1. aqueous [Ce(C4H5NO4)(H2O)6]⁺, tricapped trigonal prismatic, doublet, ligand bound by 1 amine N and 2 carboxyl O; ligand, in any protonation state: L-aspartate: B3LYP-D4/C-PCM with 12 explicit outer waters mean cerium–carboxyl oxygen bond length 2.479 Å, average bond distance between Ce and the amine N of the ligand 2.674 Å, mean Ce–O(H2O) bond length 2.666 Å, number of hydrogen bonds donated to outer-sphere water molecules 13, H-bond count with outer waters (solute as acceptor) 8